Computed values

## NaInGa₂I₄ in #10
r²SCAN+rVV10 results
mean net atomic charge of Na from Bader analysis: 0.87 e
mean net atomic charge of In from Bader analysis: 0.61 e
mean net atomic charge of Ga from Bader analysis: 0.56 e
mean net atomic charge of I from Bader analysis: -0.65 e

## LiMgIrH6 in P-43m
DFT-r2SCAN results
Ir 5d orbital occupancy per atom: 8.2
iridium 5d band centre (filled states only, valence band top at zero): -1.65 eV
H 1s orbital occupancy per atom: 1.3
hydrogen 1s band centre (filled states only, valence band top at zero): -2.70 eV

## K₈O₃Br₂ in #12
r²SCAN + SOC results
electronic band gap at the r2SCAN+SOC level: 1.30 eV

## CsCl-type VTc
DFT-r2SCAN results
reflectivity for light of wavelength 450 nm: 59 %
reflectivity for light of wavelength 550 nm: 60 %
reflectivity for light of wavelength 633 nm: 56 %
reflectivity for light of wavelength 650 nm: 55 %

## RbNa₂Au₃P₂ in #166
DFT-r2SCAN results
Rb 4p orbital occupancy per atom: 6.0
rubidium 4p band centre (filled states only, valence band top at zero): -11.94 eV
Au 5d orbital occupancy per atom: 9.7
gold 5d band centre (filled states only, valence band top at zero): -4.41 eV
P 3p orbital occupancy per atom: 4.2
phosphorus 3p band centre (filled states only, valence band top at zero): -2.62 eV

## Sr₅N₂Se₂ in #12
r²SCAN+rVV10 results
K/G: 2.09
longitudinal sound velocity: 4.28 km/s
transverse elastic wave velocity vt: 2.31 km/s
mean acoustic wave velocity: 2.58 km/s
T_Debye: 259 K
minimum lattice thermal conductivity κ_min: 0.56 W/m-K

## Au3Zn in I41/acd
DFT-r2SCAN results
ħω_p: 4.65 eV
square root of the mean-square Fermi velocity: 8.07 ×10⁵ m/s
resistivity–mean free path product (ρλ): 20.3 ×10⁻¹⁶ Ω m²
smallest intraband plasma frequency: 4.63 eV
Drude plasma energy (maximum over directions): 4.67 eV
product of resistivity and electron mean free path along the most favourable axis: 19.7 ×10⁻¹⁶ Ω m²

## Ag3GaAl2 in Pmmn
DFT-r2SCAN results
ħω_p: 5.80 eV
square root of the mean-square Fermi velocity: 9.51 ×10⁵ m/s
resistivity–mean free path product (ρλ): 14.7 ×10⁻¹⁶ Ω m²
smallest intraband plasma frequency: 5.25 eV
Drude plasma energy (maximum over directions): 6.32 eV
product of resistivity and electron mean free path along the most favourable axis: 13.1 ×10⁻¹⁶ Ω m²

## Na₂BaOTe in #123
r²SCAN+rVV10 results
nearest-neighbour Na–O distance: 2.45 Å
nearest-neighbour Ba–O distance: 2.57 Å
nearest-neighbour Ba–Te distance: 3.46 Å

## KBa₂AsO in #123
r²SCAN+rVV10 results
electron effective mass in the ab plane: 0.49 m_0
conduction-band effective mass along c: 0.13 m_0

## Mn₂FeCo₂IrAl₂ in #115
DFT-r2SCAN results
Mn-3d N(EF) per eV per Mn atom: 0.45
Fe-3d N(EF) per eV per Fe atom: 1.14
Co-3d N(EF) per eV per Co atom: 0.29
Ir-5d N(EF) per eV per Ir atom: 0.48
Al-3p N(EF) per eV per Al atom: 0.16

## KNdSiS₄ in #4
r²SCAN+rVV10 results
electron effective mass me* along the b direction: 0.80 m_0
effective mass of electrons at an angle of 14° to the crystallographic a axis: 1.2 m_0
me* at 14° from the ab-plane normal: 4.1 m_0